Simulation summary

1. V_O–2F complex near the a-Al2O3/β-Ga2O3(-201) interface, a-Al2O3 side of interface 2, d = 0.7 Å: DFT-HSE06 (remark: one site in one model; a lower structure may be missing; includes a wider rearrangement of the stack; not checked against measurements) passivation reaction energy (negative if exothermic) exchanging atoms with F2 molecules (Fermi level at mid-gap of β-Ga2O3) -6.15 eV, passivation reaction energy (negative if exothermic) from 2 HF, releasing H2 (Fermi level at mid-gap of β-Ga2O3) -0.34 eV
2. In-site Sn with added F close to the a-HfO2/a-In2O3 interface, a-In2O3 side of interface 1, d = 6.6 Å: DFT-HSE06 (remark: one site in one model; the passivant doesn't stay bonded at the defect; includes a wider rearrangement of the stack; not checked against measurements) reaction energy for defect passivation using F2 molecules as source or sink of atoms, Fermi level at the middle of the amorphous In2O3 band gap (exothermic negative) -2.37 eV, DFT reaction energy of HF passivation with 1/2 H2 by-product, EF at mid-gap in amorphous In2O3 (negative values exothermic) 0.54 eV
3. N vacancy plus F close to the interface between Si3N4 and a polar face of GaN, amorphous Si3N4 on GaN(0001) (Ga face), interface no. 1, 1.2 Å from the interface into the Si3N4: HISS (remark: one site in one model; not checked against measurements) ΔE(passivation) with F2 molecules as the source or sink of atoms, for εF at midgap in GaN (negative values exothermic) -5.07 eV, ΔEr of passivation by HF releasing 1/2 H2 (ΔEr < 0 exothermic), EF = midgap of GaN -2.03 eV
4. V_O–F complex near the o-Hf0.5Zr0.5O2(100)/a-Al2O3 interface, a-Al2O3 side of interface 1, d = 0.0 Å: DFT-HSE06 (remark: one site in one model; a lower structure may be missing; not checked against measurements) energy of the passivation reaction with F2 molecules (negative if exothermic), Fermi energy at mid-gap of o-phase Hf0.5Zr0.5O2 -4.36 eV, passivation reaction energy (negative if exothermic) from HF, releasing 1/2 H2 (Fermi level at mid-gap of orthorhombic Hf0.5Zr0.5O2) -1.45 eV
5. an N vacancy with added F near the interface of Si2N2O on Si(001), 0.2 Å into the Si from interface 1: HISS (remark: one site in one model; the defect moves or rebonds away from this site; not checked against measurements) passivation reaction energy ΔEr (products minus reactants, F2 molecules as the atom reservoir, EF at mid-gap of Si) -4.54 eV, reaction energy for passivation by HF with release of 1/2 H2 (EF at Si mid-gap, negative = exothermic) -1.50 eV
6. an O vacancy with added F near the interface of Al2O3 on GaN(0001), 1.1 Å into the amorphous Al2O3 from interface 2, the N face, (000-1), of GaN against Al2O3: DFT-r2SCAN (remark: one site in one model; the defect moves or rebonds away from this site; not checked against measurements) ΔE(passivation) with F2 molecules as the source or sink of atoms, for εF at midgap in GaN (negative values exothermic) -5.90 eV, ΔEr of passivation by HF releasing 1/2 H2 (ΔEr < 0 exothermic), EF = midgap of GaN -3.08 eV
7. V_O–F complex near the a-Al2O3/a-SiO2 interface, a-Al2O3 side of interface 1, d = 2.1 Å: DFT-HSE06 (remark: one site in one model; an unsure charge correction; a lower structure may be missing; not checked against measurements) reaction energy for defect passivation using F2 molecules as source or sink of atoms, Fermi level at the middle of the amorphous Al2O3 band gap (exothermic negative) -4.65 eV, DFT reaction energy of HF passivation with 1/2 H2 by-product, EF at mid-gap in amorphous Al2O3 (negative values exothermic) -1.75 eV
8. O vacancy with added F near the interface of Hf0.5Zr0.5O2/SiO2 on Si(001), 0.1 Å into the amorphous SiO2 from interface 2, the first interface of SiO2 with Hf0.5Zr0.5O2: HISS (remark: one site in one model; not checked against measurements) passivation reaction energy ΔEr (products minus reactants, F2 molecules as the atom reservoir, EF at mid-gap of Si) -6.10 eV, reaction energy for passivation by HF with release of 1/2 H2 (EF at Si mid-gap, negative = exothermic) -3.06 eV
9. C on O's site with added F near the interface of amorphous SiO2 on amorphous InGaZnO4, 5.4 Å into the amorphous InGaZnO4 from interface 1: DFT-r2SCAN (remark: one site in one model; includes a wider rearrangement of the stack; a lower state of another sort isn't counted; an unsure charge correction; not checked against measurements) reaction energy for defect passivation using F2 molecules as source or sink of atoms, Fermi level at the middle of the amorphous InGaZnO4 band gap (exothermic negative) -4.88 eV, DFT reaction energy of HF passivation with 1/2 H2 by-product, EF at mid-gap in amorphous InGaZnO4 (negative values exothermic) -2.06 eV
10. O vacancy with added F near the interface of SiO2 on relaxed Si0.5Ge0.5(001), a-SiO2 side of interface 1, d = 0.0 Å: DFT-r2SCAN (remark: one site in one model; its depth differs with its charge; not checked against measurements) ΔE(passivation) with F2 molecules as the source or sink of atoms, for εF at midgap in Si0.5Ge0.5 (negative values exothermic) -3.07 eV, ΔEr of passivation by HF releasing 1/2 H2 (ΔEr < 0 exothermic), EF = midgap of Si0.5Ge0.5 -0.25 eV
11. V_O + 2 F near the a-La2O3/a-HfO2 interface, a-HfO2 side of interface 1, d = 0.5 Å: DFT-HSE06 (remark: one site in one model; a lower structure may be missing; includes a wider rearrangement of the stack; not checked against measurements) reaction energy for defect passivation using F2 molecules as source or sink of atoms, Fermi level at the middle of the amorphous La2O3 band gap (exothermic negative) -9.03 eV, reaction energy of defect + 2 HF → passivated defect + H2 (negative if exothermic), Fermi level at mid-gap of amorphous La2O3 -3.22 eV
12. V_O–F complex near the o-Hf0.5Zr0.5O2(100)/a-SiO2 interface, located 1.8 Å inside the orthorhombic Hf0.5Zr0.5O2 layer from interface 1: DFT-HSE06 (remark: one site in one model; the defect moves or rebonds away from this site; not checked against measurements) energy of the passivation reaction with F2 molecules (negative if exothermic), Fermi energy at mid-gap of o-phase Hf0.5Zr0.5O2 -3.00 eV, passivation reaction energy (negative if exothermic) from HF, releasing 1/2 H2 (Fermi level at mid-gap of orthorhombic Hf0.5Zr0.5O2) -0.09 eV
13. As dangling bond (backed by two Ga and one As) with added F near the interface of Al2O3 on As-terminated GaAs(001), GaAs side of interface 2 with Al2O3 (lower GaAs(001) face, As-terminated), distance 1.2 Å: HISS (remark: one site in one model; the site was built around H, so may be tight; a lower structure may be missing; the passivant doesn't stay bonded at the defect; the defect moves or rebonds away from this site; its depth differs with its charge; not checked against measurements) ΔE(passivation) with F2 molecules as the source or sink of atoms, for εF at midgap in GaAs (negative values exothermic) -3.68 eV, ΔEr of passivation by HF releasing 1/2 H2 (ΔEr < 0 exothermic), EF = midgap of GaAs -0.64 eV
14. an O vacancy with added 2 F near the interface of HfSiO4 on Si(001), 0.4 Å into the amorphous HfSiO4 from interface 1, the upper (001) face of Si against HfSiO4: HISS (remark: one site in one model; not checked against measurements) passivation reaction energy ΔEr (products minus reactants, F2 molecules as the atom reservoir, EF at mid-gap of Si) -9.12 eV, passivation reaction energy (negative if exothermic) from 2 HF, releasing H2 (Fermi level at mid-gap of Si) -3.04 eV
15. near-interface O vacancy with incorporated F in the GeO2/Ge(001) stack, a-GeO2 side of interface 1, d = 0.4 Å: DFT-HSE06 (remark: one site in one model; not checked against measurements) passivation reaction energy ΔEr (products minus reactants, F2 molecules as the atom reservoir, EF at mid-gap of Ge) -3.47 eV, reaction energy for passivation by HF with release of 1/2 H2 (EF at Ge mid-gap, negative = exothermic) -0.56 eV
16. Ga-site Al with added F close to the a-HfO2/a-InGaZnO4 interface, a-InGaZnO4 side of interface 1, d = 1.0 Å: DFT-HSE06 (remark: one site in one model; the passivant doesn't stay bonded at the defect; includes a wider rearrangement of the stack; not checked against measurements) reaction energy for defect passivation using F2 molecules as source or sink of atoms, Fermi level at the middle of the amorphous InGaZnO4 band gap (exothermic negative) -2.37 eV, DFT reaction energy of HF passivation with 1/2 H2 by-product, EF at mid-gap in amorphous InGaZnO4 (negative values exothermic) 0.54 eV